First-principles data

Ca2TiMoO6 (P-1) by r²SCAN+U => C45 1.1 GPa, C46 0.7 GPa, C56 2.4 GPa
CdRhIO6 (P-31c) by r2SCAN => abs(CQ) for I 116 MHz, highest-frequency I NQR line 34.8 MHz, Vzz(O) -13.8 ×10²¹ V/m², asymmetry parameter of the electric field gradient at O 0.86, abs(CQ) for O 8.52 MHz, highest-frequency O NQR line 2.31 MHz
Rb2O2H2SeCl4 (Cmc21) by r2SCAN => number of electrons in occupied 4p states per Se atom 2.3, mean energy of the filled selenium 4p states measured from the valence band edge -4.75 eV, number of electrons in occupied 3p states per Cl atom 5.5, mean energy of the filled chlorine 3p states measured from the valence band edge -1.26 eV
InPO4·H2O (P-1) by r2SCAN => K 60.6 GPa
Zn4TlP3 (R-3m) by HSE06 => calculated E_gap 0.0 eV
ordered RbNa0.5Li0.5Se (Ibam) by r²SCAN+rVV10 => effective hole mass along the crystallographic c axis 1.3 m0, a-axis hole effective mass 1.3 m0, hole eff. mass (b direction) 8.9 m0
YPd15Sn4 (P4/mmm) by r2SCAN => ε1 at 633 nm -7.0, imaginary part of the dielectric function at 633 nm 32
Li4Mn3O7 (P-1) by r²SCAN+U => E_form -2.2 eV/atom